First-principles data

compound  space group  system  theory  remark  result
ML SnSe (structure type: SnS)  -  at +4% strain along the armchair axis with the other axis held, uniform polarization reversal at fixed lattice  r2SCAN+rVV10  not checked against measurements  switching barrier 132.44 meV per 4-atom cell
otherwise H-covered Si0.25Ge0.75(001)-2×1, strained to the lattice of Si (−3.0%)  -  reaction SiHCl3(g) → SiHCl2* + Cl* (dissociative adsorption) at the two atoms of one dimer (bare Si and bare Si), 2.36 nm² cell  transition-state theory on r2SCAN+rVV10  this method missed its lab check on barriers; a barrierless path may exist; one random arrangement of the alloy  log10 of the rate of crossing the barrier in s⁻¹ (from the gas at 1 Torr, per free site, 300 °C) 1.9; log10 of the rate of crossing the barrier in s⁻¹ (from the gas at 1 Torr, per free site, 400 °C) 1.8; log10 of the rate of crossing the barrier in s⁻¹ (from the gas at 1 Torr, per free site, 500 °C) 1.7; log10 of the rate constant of crossing the barrier in s⁻¹ (from the adsorbed state, 300 °C) 9.8; log10 of the rate constant of crossing the barrier in s⁻¹ (from the adsorbed state, 400 °C) 10.1; log10 of the rate constant of crossing the barrier in s⁻¹ (from the adsorbed state, 500 °C) 10.3
a Ga dangling bond (backed by three N) with added F near the interface of Al2O3 on Al0.25Ga0.75N(0001)  -  0.8 Å into the Al0.25Ga0.75N from interface 1, the Ga face, (0001), of Al0.25Ga0.75N against Al2O3  r²SCAN  one site in one model; the site was built around H, so may be tight; a lower structure may be missing; the passivant also bonds to other atoms; not checked against measurements  binding energy (positive if bound) relative to interstitial F 5.1 Å into the Al0.25Ga0.75N (Fermi level at the VBM of Al0.25Ga0.75N) 2.01 eV; binding energy (positive if bound) relative to interstitial F 5.1 Å into the Al0.25Ga0.75N (Fermi level at mid-gap of Al0.25Ga0.75N) 3.69 eV; binding energy (positive if bound) relative to interstitial F 5.1 Å into the Al0.25Ga0.75N (Fermi level at the CBM of Al0.25Ga0.75N) 3.03 eV
Al vacancy on Al-terminated D023 Al3Zr(101)  -  bulk-terminated, minimum-surface-energy termination  GGA-PBEsol  the same calculation in r2SCAN missed its lab check on pure metals' adatoms  migration barrier (along [010]) 0.62 eV; activation energy of diffusion, formation plus migration (along [010], stoichiometric crystal at 300 °C) 1.05 eV
amorphous indium zinc oxide with an atomic In:Zn ratio of 1:2  -  O atom (neighbours Zn at 1.92 Å (which has 3 O), Zn at 2.00 Å (5 O), In at 2.08 Å (4 O); 3.13 Å from the defect) at interstitial H (charge -1; as H on metal; nearest metals Zn at 1.6 Å, In at 2.3 Å, In at 2.5 Å, Zn at 2.8 Å and In at 3.1 Å)  HSE06 ΔSCF on r2SCAN geometries  not checked against measurements; a learned potential made the glass; the structure isn't a minimum in HSE06; usually not the lowest form at this charge; includes a lasting rearrangement of the glass; without the cell's charged background, about 0.2 eV higher per unit of positive charge  core-level O 1s binding-energy shift (relative to its element's mean in the defect-free film) 0.34 eV
Ge-Si bond breaking by HF(aq) in SiGe modeled as a Ge(SiH3)2F-SiH3 cluster  -  extra explicit waters: 3, etchant: 1 M, mechanism: associative  ωB97M-V/SMD//B3LYP-D4  this method missed its lab check; in ωB97M-V/SMD it lies below a neighboring minimum, so is no barrier from that side  Gibbs energy of the first transition state relative to the separated reactants (Ge-F forms and H transfer, 25 °C) 34.7 kJ/mol
HfN  Fm-3m  F migration by the interstitial mechanism  RPBE + harmonic transition-state theory on rescaled r2SCAN geometries and vibrations  not checked against measurements; most of the impurity would be trapped at vacancies, so a measured diffusivity would be lower  log10 of the diffusivity in m²/s (100 °C) -27.8; log10 of the diffusivity in m²/s (400 °C) -18.2; log10 of the diffusivity in m²/s (800 °C) -13.7; activation energy of diffusion (Arrhenius slope at 400 °C) 1.61 eV; log10 of the diffusion prefactor D0 in m²/s (400 °C) -6.1
BH3* + Cl* → BH2* + HCl* step on the (111) surface of Cu  -  -  rev-vdW-DF2  this method missed its lab check  activation barrier from the separately adsorbed reactants 1.64 eV
a free-standing (110) film of 8 cation layers cut from cubic (Fm-3m) ZrO2  -  with 2 H2O taken up on each face per 36 Å² cell  r2SCAN on r2SCAN+rVV10 geometries  not checked against measurements  energy of the crystal that it was cut from relative to the bulk monoclinic (P21/c) phase 167.6 meV per cation
tetragonal (P42/nmc) HfO2 with Lu on 12.5% of the cation sites and compensating vacancies on 3.12% of the O sites  -  stress-free, one quasi-random Hf28Lu4O62 cell  r2SCAN+rVV10  not checked against measurements; the tetragonal cell is distorted, and is tetragonal only on average  Hill bulk modulus 197 GPa; Hill shear modulus 70 GPa
rhombohedral LaAlO3  -  N(O), most stable geometry for each charge state  DD-r2SCAN  rough, as the host's stress is far from linear; the supercell may bias an open shell's anisotropy; not checked against measurements  slope of the formation energy with tensile biaxial strain in the (001) plane (charge 0) -55 meV/%; slope of the formation energy with tensile strain under uniaxial stress along [100] (charge 0, minimum over orientations) -56 meV/%; slope of the formation energy with tensile strain under uniaxial stress along [100] (charge 0, maximum over orientations) 18 meV/%
H-covered GaN(0001), with one In atom in the nearest like top site that isn't bonded to the site  -  reaction H* + H* → H2(g) (recombinative desorption) at two neighbouring top atoms (Ga-H and Ga-H), H coverage of 3/4 monolayer, surface supercell of 1.05 nm²  rev-vdW-DF2//r2SCAN+rVV10  r2SCAN+rVV10 missed its lab check on barriers; a state may be no true minimum  reverse barrier (from the adsorbed products) 0.31 eV
Ni(EtCp) adsorbed on Al/Ni-terminated NiAl(110)  -  -  r2SCAN+rVV10//rev-vdW-DF2  the same calculation in rev-vdW-DF2 missed its lab check  formation energy (against Ni(s), CH4(g) and H2(g)) 6.76 eV
bare W(110) slab  -  reaction HfCp(OMe)3 → Hf(C5H5)(OMe)2* + OMe* (HfCp(OMe)3 = (cyclopentadienyl)trimethoxohafnium) at a full inhibitor layer of bis(dimethylamino)dimethylsilane (bound by SiMe2(NMe2)2 → SiC4H12N* + C2H6N*; 1.3 per nm²), 1.48 nm² supercell  optB88-vdW//r2SCAN+rVV10  not checked against measurements; a spectator ligand has slipped on or left its metal; an unconfirmed saddle; the inhibitors move aside, over an unknown barrier  transition-state energy (relative to the separated reactants) 1.51 eV; activation barrier (from the adsorbed state) 2.30 eV; shift of the transition-state energy by the inhibitor (inhibited less uninhibited surface, each at its best site) 4.33 eV
Al(N(CH3)2)_ads + H_ads → Al_ads + HN(CH3)2_ads on an IrAl(110) slab with a mixed Al/Ir top layer  -  -  harmonic transition-state theory on optB88-vdW//rev-vdW-DF2  the same calculation in rev-vdW-DF2 missed its lab check on barriers; the saddle has no imaginary mode on a rigid slab; the saddle is only one stage's, and another may be higher; DFT didn't follow the whole path  log10 of the forward rate constant in s⁻¹ (200 °C, per site at unit coverages) -3.1; log10 of the forward rate constant in s⁻¹ (300 °C, per site at unit coverages) -0.5; log10 of the forward rate constant in s⁻¹ (400 °C, per site at unit coverages) 1.2; log10 of the backward rate constant in s⁻¹ (300 °C, per site at unit coverages) 8.9
bare Ru(0001) slab  -  reaction TiCl4 → TiCl3* + Cl* at a full inhibitor layer of acetylacetone (enol) (bound by Hacac → C5H7O2* + ½ H2; 2.5 per nm²), less one molecule per cell,, 1.57 nm² supercell  r2SCAN+rVV10  not checked against measurements; from a constrained structure, not a true saddle; other bonds change too  transition-state energy (relative to the separated reactants) -2.24 eV; shift of the transition-state energy by the inhibitor (inhibited less uninhibited surface, each at its best site) 1.08 eV
dissociation of CNH2* into NH2* and C* on Mo/N-terminated β-Mo2N(001)  -  -  harmonic transition-state theory on optB88-vdW//rev-vdW-DF2  the same calculation in rev-vdW-DF2 missed its lab check on barriers  log10 of the forward rate constant in s⁻¹ (200 °C) 8.0; log10 of the forward rate constant in s⁻¹ (300 °C) 8.9; log10 of the forward rate constant in s⁻¹ (400 °C) 9.6; log10 of the backward rate constant in s⁻¹ (300 °C, per site at unit coverages) 0.3
gaseous Fe(acac)2⁻  -  quartet, anion of: bis(acetylacetonato)iron  PBE0-D3(BJ)//ωB97X-D3(BJ)  -  electronic energy of the sextet relative to the quartet 0.17 eV
Mo  Im-3m  Mn on Mo's site at the 1/2⟨111⟩ screw dislocation, Burgers vector 1/2⟨111⟩, line along ⟨111⟩, one defect per 8.1 Å of line  GGA-PBEsol  the same calculation in r2SCAN missed its lab check in other metals  binding energy to the dislocation (positive if they attract) 0.40 eV
amorphous La2O3 with one added Li atom  -  q = +1, midgap Fermi level, mean over the most stable site in each supercell  r2SCAN+rVV10 on r2SCAN geometries  not checked against measurements; a learned potential made the glass; the glass settled further in some cells  solution energy (against bulk Li) -1.98 eV; solution energy (against a free Li atom) -3.60 eV
gas-phase reaction AlBr3(CO) → AlBr3 + CO  -  -  a collision-limit estimate on ωB97M(2)//PBE0-D3(BJ)  not checked against measurements  log10 of an upper bound on the high-pressure rate constant in s⁻¹ (200 °C) 12.3
Rh  Fm-3m  under a constant hydrostatic pressure of 4 GPa, in shear on (111) along [11-2], other stresses relaxed, stress and strain counted from the hydrostatic state  r²SCAN  -  strain normal to the plane (at 17.5% shear strain) 2.2 %
GeAsSe  Pnna, #52  Br(Se)  r2SCAN+rVV10 with HSE06 band edges  this method missed its lab check  transition level above valence band (+1/-1) 1.51 eV; transition level below conduction band (+1/-1) 0.76 eV
IrO2 (iridium oxide)  P4_2/mnm, #136  Al diffusion via vacancies, Ir sublattice, paired with V_Ir, rich limits at the elemental references or the onset of spontaneous vacancy formation, other compounds not considered  PBEsol on r2SCAN geometries  the same calculation in r2SCAN missed its lab check; diffusion in real samples may be far faster  activation energy of diffusion with equilibrium vacancies (Ir-rich) 7.68 eV; activation energy of diffusion with equilibrium vacancies (O-rich) 5.03 eV
the gas-phase reaction NbCl2 → NbCl + Cl  -  -  PBE0-D3(BJ)  not checked against measurements  bond dissociation enthalpy at 298 K 484.0 kJ/mol; reaction entropy at 298 K and 1 bar 118 J/(mol K)
low-density SiO2 glass  -  one H2 molecule, site of lowest insertion energy in one supercell, nearest atom of the unperturbed glass 3.05 Å from its center, tightest contact H–O 2.75 Å  r2SCAN+rVV10  not checked against measurements; the glass is a bond-switching model  solution energy (from the free gas, negative if bound) -0.12 eV; zero-point correction to the solution energy 0.05 eV
Cl occupying the oxygen site in a-InGaZnO4  -  charge -1, as a chloride ion, with two electrons trapped near it, with Cl bonded to Zn at 2.23 Å, Zn at 2.49 Å, Zn at 2.50 Å  r²SCAN  a learned potential made the glass; in a larger cell the conduction band may take its electrons  highest harmonic wavenumber of the defect's atoms, with the host held 268 cm-1; Bader charge of that Cl -0.63 e
w-AlN  -  P(Al)  DD-RSH-CAM  -  distance from the P atom to its nearest neighbour, N (charge +2) 1.68 Å; displacement of the P atom from the lattice site (charge +2) 0.01 Å; distance from the P atom to its nearest neighbour, N (charge 0) 1.76 Å; displacement of the P atom from the lattice site (charge 0) 0.09 Å; distance from the P atom to its nearest neighbour, N (charge -2) 1.82 Å; displacement of the P atom from the lattice site (charge -2) 0.58 Å
otherwise H-covered Ge(001)-2×1  -  reaction SiH2CH3* → SiH* + CH4(g) (elimination from an adsorbed fragment; the group's CH3 leaves with one of its own H atoms) at the two atoms of one dimer (Ge-SiH2CH3 and Ge-H), 2.56 nm² cell  transition-state theory on HSE06-D3(BJ)//r2SCAN+rVV10  not checked against measurements  log10 of the rate constant of crossing the barrier in s⁻¹ (from the start of the path, 300 °C) -11.5; log10 of the rate constant of crossing the barrier in s⁻¹ (from the start of the path, 400 °C) -7.9; log10 of the rate constant of crossing the barrier in s⁻¹ (from the start of the path, 500 °C) -5.1
Ti adatom on free-standing monolayer 2H-WSe2  -  -  r2SCAN+rVV10  -  most stable charge with Fermi level in mid gap 1 e
gas-phase dissociation HfCl2(NMe2)2 → HfCl2(NMe2) + NMe2  -  -  r2SCAN-D4//ωB97X-D3(BJ)  not checked against measurements  bond dissociation energy at 0 K 3.93 eV
product-side complex along the gas-phase abstraction path from RuCl4 + SiH3 to RuCl3 + SiH3Cl  -  S = 1/2  ωB97X-D3(BJ)  -  Ru-Cl distance (bond that the reaction breaks) 3.71 Å; Ru-Cl Mayer bond order (bond that the reaction breaks) 0.03; Si-Cl distance (bond that the reaction forms) 2.00 Å; Si-Cl Mayer bond order (bond that the reaction forms) 1.30